Calculated properties

compound; space group; method; aggregate shear-wave velocity VS [km s⁻¹]; Debye temperature ΘD from the average sound velocity [K]
V3Re2Al; P4/mmm; PBEsol; 3.185; 441.8